Calculated properties

When an O atom (bonded to 3 Ga; 3.46 Å from the defect) at an O vacancy (charge 0; the missing O was bonded to 3 Ga; nearest metals Ga at 1.6 Å, Ga at 1.7 Å, Ga at 2.1 Å, Zn at 2.8 Å and Ga at 3.0 Å) in Ga-Zn-O in the amorphous phase (Ga:Zn at. ratio 5:1) is calculated with HSE06 on r²SCAN geometries (remark: such values missed their lab check; a learned potential made the glass), the ¹⁷O quadrupolar coupling constant C_Q is 4.39 MHz. When a Zn atom (bonded to 4 O; 3.70 Å from the defect) at interstitial H (charge -1; as H on metal; nearest metals In at 1.8 Å, Ga at 2.5 Å, Zn at 2.7 Å, In at 3.0 Å and Ga at 3.1 Å) in a-In–Ga–Zn–O with cation ratio In:Ga:Zn = 3:2:1 is calculated with HSE06 on r²SCAN geometries (remark: such values missed their lab check; a learned potential made the glass; usually not the lowest form at this charge), the ⁶⁷Zn NMR quadrupolar coupling parameter C_Q is 31.6 MHz. We ran rev-vdW-DF2//r²SCAN+rVV10 on the reaction O-H* + SiH2(NMe2)2 → O-SiH2(NMe2)* + HNMe2 (first ligand exchange) on α-cristobalite SiO2(101) surface with 4.9 single silanol groups/nm² (1.63 nm² cell) (remark: r2SCAN+rVV10 missed its lab check on barriers; other bonds change too; the saddle may be that of another motion) and found that its Ea from an intermediate is 0.68 eV, its barrier height measured from the separated reactants is -0.66 eV, its reverse reaction barrier, measured from an intermediate is 1.23 eV and its overall barrier height including desorption, max(Ej − Ei) over all states i and later states j is 1.08 eV. When a C atom (bonded to 2 H, N and C; one of 2 alike) of intact adsorbed HNEt2 on a-HfO2 (6.7 OH/nm²) (coverage 0.84 per nm²) is calculated with PBEsol ΔSCF on r²SCAN+rVV10 geometries (remark: not checked against measurements; one small patch, and a learned potential made the glass), the core-level C 1s binding-energy shift (relative to C bonded to 2 H, N and C in gaseous HNEt2) is -1.00 eV. We ran DD-r²SCAN on the Zn–H complex (Zn_Al–H_i) in alpha-Al2O3 (net spin 0 μB at charge 0 and 1 μB at charge -1, in a metastable form at charge 0) (remark: one charge is never the lowest (negative U); one vibration describes it poorly; from an extrapolated curve; such barriers missed their lab check, and real ones can be far lower) and found that its classical activation energy for electron capture at charge 0, from the CC diagram is 0.26 eV and its nonradiative electron capture barrier in the Marcus approximation, charge state 0 before capture is 0.15 eV. When a regular Si-Si bond with added OH near the interface of SiO2 on Si0.75Ge0.25(001) strained to Si (1.6 Å into the Si0.75Ge0.25 from interface 1) is calculated with HISS (remark: one site in one model; a lower structure may be missing; not checked against measurements), the energy of the passivation reaction with O2 and H2 molecules as atom reservoirs, Fermi level at the mid-gap of Si0.75Ge0.25, exothermic < 0 is -2.93 eV and the passivation energy using H2O, liberating 1/2 H2, negative when exothermic, with EF at gap centre of Si0.75Ge0.25 is -0.17 eV. When the reaction SiH3N(CH3)2* → N(CH3)2* + SiH3* on Si-terminated IrSi(011) (axes b < a < c) precovered with 3.8 N(CH3)2 per nm² (1.57 nm² cell) is calculated with rev-vdW-DF2 (remark: this method missed its lab check on clean surfaces' barriers; the layer rearranges into a higher form than its reference, and a lower one may exist; any barrier to entering the layer is left out; only an estimate, as no saddle converged), the transition-state energy referenced to the vapor-phase reactant is -0.23 eV. When an O atom (bonded to 3 In; to 4 In without the defect; 2.90 Å from the defect) at an O vacancy (charge +2; the missing O was bonded to 2 In and 1 Zn; nearest metals Zn at 2.1 Å, In at 2.5 Å, In at 2.5 Å, Zn at 2.6 Å and In at 3.4 Å) in In-Zn-O in the amorphous phase (In:Zn at. ratio 5:1) is calculated with HSE06 on r²SCAN geometries (remark: such values missed their lab check; a learned potential made the glass), the ¹⁷O quadrupolar coupling constant C_Q is 3.87 MHz. When a surface Si atom (bonded to Si and 2 Ge, and to In of the adsorbate; 0.4 Å below the adsorbate-free surface's top heavy atom) beside reacted InMe3 (split into CH3In (on Ge and Si), CH3 (on Ge) and CH3 (on Si)) on clean p(2×2)-reconstructed Si0.5Ge0.5(100) surface with asymmetric dimers (coverage 0.82 per nm²) is calculated with PBEsol ΔSCF on r²SCAN+rVV10 geometries (remark: its lab check passed, but had no case like this; one random arrangement of the alloy; other products may be lower), the Si 2p3/2 core-level binding energy (CLBE, from the surface's pre-adsorption vacuum level, aligned to one measured peak) is 104.21 eV and the Si 2p3/2 core-level shift with respect to the substrate line is -0.08 eV. When a gain peak (mostly the rock of CH3 bonded to N; the highest in wavenumber of 4 such) in the infrared difference spectrum (after less before, reacting groups only, field normal to the surface, 20 cm-1 line width) of the step Hf(NMe2)4 → Hf(NMe2)3* + NMe2* on bare GaN(10-10) (1.0 nm² cell) is calculated with r²SCAN+rVV10 (remark: the product may have lower forms), the harmonic wavenumber is 1272 1/cm. We ran detailed balance with unit sticking on r²SCAN+rVV10//rev-vdW-DF2 on Al(C2H5)2(acac) adsorbed on Al/Cu-terminated θ-CuAl2(101) (acac: acetylacetonate) (remark: the same calculation in rev-vdW-DF2 missed its lab check on binding energies) and found that its log10(kd/s⁻¹) for desorption at 200 °C is 5.9, its log10(kd/s⁻¹) for desorption at 300 °C is 8.4 and its log10(kd/s⁻¹) for desorption at 400 °C is 10.2. When the Y–vacancy complex (YAl–VAl) in wurtzite AlN (space group P63mc) (charge -1, spin 1, about Cs symmetry, nucleus: Al with 4 N at 1.78 to 1.92 Å, 3.14 Å from the atom with the most spin, mean of 2 alike) is calculated with HSE06 (remark: the isotropic part lacks core polarization), the smallest-magnitude principal component of A(²⁷Al) is -2.30 MHz, the ²⁷Al principal hyperfine constant Aii (middle in magnitude) is -3.07 MHz and the aluminum-27 A-tensor principal value with the largest magnitude is -3.73 MHz. When the reaction MoCp2Cl2* + Si* → MoCp2Cl* + SiCl* on Mo(110) precovered with 11.4 Si per nm² (1.75 nm² cell) is calculated with RPBE//rev-vdW-DF2 (remark: the clean surface was searched harder than the layer; it binds differently on the clean surface; the clean surface's cell may differ in width), the change in transition-state energy from the clean surface, with both energies relative to the gas is 0.92 eV. When the reaction TiCpNCl3* → TiCpCl3* + N* on N/Ti-terminated TiN(100) is calculated with RPBE//rev-vdW-DF2 (remark: no saddle was found on the path), the top of the proposed energy profile, referenced to the adsorbed reactant is 2.90 eV. When gaseous Te(NH2)2 (name: diamidotellurium) is calculated with G0W0@ωB97X-D3(BJ)//ωB97X-D3(BJ), the negative of the energy of occupied level 1 relative to vacuum, counted from the highest, degenerate levels grouped is 8.1 eV. When a F interstitial (F_i) in Au (space group Fm-3m) (most stable site, F next to 4 Au, F taken from HF with release of H2) is calculated with PBEsol on rescaled r²SCAN geometries (remark: not checked against measurements), the dissolution energy neglecting zero-point vibrations is 3.24 eV and the ΔE_sol (with r2SCAN ZPE correction) is 3.18 eV. When C on O's site with added H (charge +7; 0.6 Å into the amorphous In3GaZn2O8 from the interface; nearest its centre are O at 0.9 Å, H at 1.1 Å and C at 1.1 Å) in a stack of amorphous In3GaZn2O8 capped with amorphous Al2O3 is calculated with PBEsol on HSE06 geometries (remark: atoms' shifts narrowly missed their lab check; one small model of the interface; includes a wider rearrangement of the stack; an unsure alignment; atoms move off their sites), the defect-induced initial-state ΔEB(O 1s) for one atom at a distance of 0.9 Å from the defect center is 1.01 eV, the defect-induced initial-state ΔEB(O 1s) for one atom at a distance of 1.6 Å from the defect center is 1.97 eV, the defect-induced initial-state ΔEB(O 1s) for one atom at a distance of 1.9 Å from the defect center is 1.06 eV, the defect-induced initial-state ΔEB(O 1s) for one atom at a distance of 2.3 Å from the defect center is 1.78 eV, the defect-induced initial-state ΔEB(Al 2p) for one atom at a distance of 2.6 Å from the defect center is 1.05 eV and the defect-induced initial-state ΔEB(In 3d) for one atom at a distance of 2.8 Å from the defect center is 0.33 eV. When a Cu-for-Si substitution (CuSi) in HfSiO4 (space group I41/amd) (with the pure elements as reservoirs) is calculated with HSE06 (remark: not checked against measurements), the E_form at the VBM (q = -3) is 20.83 eV. We ran a mean-field microkinetic model on r²SCAN+rVV10//rev-vdW-DF2 (worse than guessing on published processes) on the thermal ALD cycle CoCl2 → purge → SiH3CH3 → purge for CoSi2 on the Co/Si-terminated (110) surface of CoSi2 (doses: 10 Pa for 2 s then 100 Pa for 10 s, with 5 s purges) (remark: this model missed its lab check; growth may be false or begin too cold, as the functionals may put it too far downhill; growth from the precursor alone may be false; some by-products' volatility is assumed; saturation is unsure, as dense layers rebuild the surface; self-limited growth, off the film's composition, with solid C favoured) and found that its net areal density of Co atoms added per cycle at 100 °C is 9.4 atoms/nm², its net areal density of Si atoms added per cycle at 100 °C is 0.00 atoms/nm², its net areal density of Co atoms added per cycle at 300 °C is 10 atoms/nm², its net areal density of Si atoms added per cycle at 300 °C is 0.020 atoms/nm², its net areal density of Co atoms added per cycle at 400 °C is 11 atoms/nm² and its net areal density of Si atoms added per cycle at 400 °C is 0.25 atoms/nm². When vacancy-compensated Er-doped HfO2 (monoclinic, P21/c) with 6.25% Er on cation sites and 1.56% vacancies on O sites (clamped to the polar phase's (111) plane at +2% biaxial strain, in its own lowest orientation, one quasi-random Hf30Er2O63 cell) is calculated with r²SCAN+rVV10 (remark: not checked against measurements), the total energy relative to the ferroelectric orthorhombic (Pca2_1) film is -1.7 meV per formula unit. When an adatom of oxygen on the TiSi(210) surface terminated by a mixed silicon–titanium layer (axes b < c < a, the most weakly bound atom of an adsorbed layer of 10.3 O atoms/nm² (10 per cell), with the others left on the surface, most stable site) is calculated with rev-vdW-DF2, the maximum displacement d_max of any host atom in response to all O in the supercell is 0.82 angstrom and the total host strain energy E_strain from all O atoms in the cell is 3.90 eV. We ran RPBE on trivalent Si center back-bonded to two Si atoms and one O atom near the Si(001)/HfSiO4 interface (0.7 Å into the Si from interface 1, the upper (001) face of Si against HfSiO4, total charge 0, reaction: among the atoms of Si• + HCl, a step that breaks O-Hf and O-H and forms Si-H and Si-Cl) (remark: one path at one site in one model; the start was held apart, and is no minimum; not checked against measurements) and found that its energy of reaction (final minus initial state) is -0.76 eV. When an O atom (bonded to 1 In and 2 Ga; 3.87 Å from the defect) at interstitial H (charge -1; as a hydroxyl; nearest metals Ga at 2.3 Å, Ga at 2.4 Å, Ga at 2.6 Å, Ga at 3.0 Å and In at 3.3 Å) in In-Ga-O in the amorphous phase (In:Ga at. ratio 1:2) is calculated with r²SCAN (remark: not checked against measurements; a learned potential made the glass; metals trap two of the electrons, and in HSE06 such forms are almost never as stable as charge +1; without the cell's charged background, about 0.2 eV higher per unit of positive charge; with the core hole its sign may differ), the initial-state O 1s core-level shift (CLS) from the mean O binding energy in the defect-free film is 0.20 eV and the initial-state O 1s core-level binding energy shift relative to the same atom in the defect-free structure is 0.03 eV. We ran HSE06 ΔSCF on an O atom (bonded to 2 Si at 1.59 to 1.65 Å with an angle of 129°; 3.9 Å from the defect's centre; 3.3 Å into the amorphous SiO2 from the interface) at an N vacancy (charge +3; 0.6 Å into the GaN from the interface) in a stack of SiO2/GaN(1-100) interface (remark: atoms' shifts narrowly missed their lab check; one small model of the interface; includes a wider rearrangement of the stack; atoms move off their sites; not converged with the cell's size) and found that its O 1s core-level shift relative to the same atom in the defect-free structure is 4.62 eV. When the gas-phase dissociative ionization e⁻ + LaH(OEt)2 → La(OEt)2⁺ + H + 2 e⁻ is calculated with PBE0-D3(BJ)//ωB97X-D3(BJ) (remark: not checked against measurements), the thermochemical threshold at 0 K is 7.40 eV. When a Ga atom (bonded to 5 O; 3.72 Å from the defect) at an O vacancy (charge +2; the missing O was bonded to 3 In and 1 Ga; nearest metals In at 2.0 Å, In at 2.0 Å, Ga at 2.2 Å, In at 2.6 Å and Ga at 3.7 Å) in amorphous In-Ga oxide (In:Ga = 3:1) is calculated with HSE06 on r²SCAN geometries (remark: such values missed their lab check; a learned potential made the glass), the ⁷¹Ga C_Q is 5.5 MHz. When a Ga atom (bonded to 5 O; 2.99 Å from the defect) at an O vacancy with one H 2.9 Å away (charge -1; as H on metal; the missing O was bonded to 3 Ga; the metals nearest to the vacant site are Ga at 1.3 Å, Ga at 1.6 Å, Ga at 2.6 Å, Ga at 3.5 Å and Ga at 3.5 Å) in amorphous Ga2O3 is calculated with r²SCAN (remark: not checked against measurements; a learned potential made the glass; metals trap two of the electrons; without the cell's charged background, about 0.2 eV higher per unit of positive charge; with the core hole its sign may differ), the initial-state Ga 1s core-level shift (CLS) from the mean Ga binding energy in the defect-free film is 0.65 eV and the initial-state Ga 1s core-level binding energy shift relative to the same atom in the defect-free structure is 0.46 eV. When an O atom (bonded to 1 Ga and 3 Zn; 3.72 Å from the defect) at an O vacancy holding one H (charge -1; as H on metal; the missing O was bonded to 3 In; nearest metals In at 1.9 Å, In at 2.2 Å, In at 2.2 Å, Zn at 3.5 Å and Zn at 3.5 Å) in a-In–Ga–Zn–O with cation ratio In:Ga:Zn = 3:1:2 is calculated with r²SCAN (remark: such values missed their lab check; a learned potential made the glass; it may ionize in a larger cell; metals trap two of the electrons, and in HSE06 such forms are almost never as stable as charge +1; includes a lasting rearrangement of the glass), the ¹⁷O quadrupolar coupling constant C_Q is 3.89 MHz and the ηQ is 0.69. When brittle cleavage parallel to the (111) crystallographic plane of CdS (space group F-43m) (cut between atomic planes 2.54 Å apart, with Cd outermost on one side and S on the other) is calculated with r²SCAN, the cohesive stress at a rigid separation of 1.4 Å is 8.33 GPa, the cohesive stress at a rigid separation of 1.9 Å is 4.85 GPa, the cohesive stress at a rigid separation of 2.6 Å is 2.43 GPa and the cohesive stress at a rigid separation of 3.6 Å is 0.91 GPa. We ran r²SCAN-D4//ωB97X-D3(BJ) on the gas-phase protolysis Pt(CH3)3Cp + HI → Pt(CH3)2CpI + CH4 (remark: the same calculation in ωB97M-V missed its lab check on transition metals' reaction enthalpies) and found that its enthalpy of reaction at 298 K is -115.9 kJ mol⁻¹. When the gas-phase dissociation CoCp(CO)(py) → CoCp(py) + CO (py: pyridine) is calculated with B2GP-PLYP-D3(BJ)//ωB97X-D3(BJ) (remark: not checked against measurements; a ground state's spin is unsure; spin-contaminated), the bond dissociation energy at 0 K is 0.46 eV. When intermediate INT1 of aqueous-phase Si–N bond scission by HF2⁻ in the Si3N4 model cluster Si(NH2)2(OH)-NHSiH3 (2 further explicit waters, etchant at 1 mol/L, associative path; at this point: adduct) is calculated with ωB97M-V/SMD//B3LYP-D4, the Si-N Wiberg bond order (bond to the leaving group) is 0.75, the intrinsic atomic orbital partial charge on the central silicon atom is 1.81 e, the leaving-nitrogen IAO charge is -1.19 e and the WBI(Si–F, new bond) is 0.47.